Computed values

DFT-r2SCAN run on Sr₃Nb₂CS₄ (space group P2/m) finished: ΔHf = -1.77 eV per atom
r²SCAN+rVV10 run on NaRu₃P₄ (space group P-6m2), no spin finished: ΔHf = -0.26 eV per atom
r²SCAN+U run on Cu₄VO₄ (space group P2₁/m) finished: ΔHf = -1.16 eV per atom
DFT-r2SCAN run on YTi₃N₅ (space group P6₃/mmc) finished: ΔHf = -1.57 eV per atom
DFT-r2SCAN run on Ga₅Si (space group R-3m) finished: ΔHf = 0.03 eV per atom
DFT-r2SCAN run on Nb₃N₅ (space group C2/m), no spin finished: ΔHf = -1.00 eV per atom
DFT-r2SCAN run on Ti3SiC (space group Cmcm) finished: ΔHf = -0.87 eV per atom
DFT-r2SCAN run on zinc blende BeTe finished: ΔHf = -0.47 eV per atom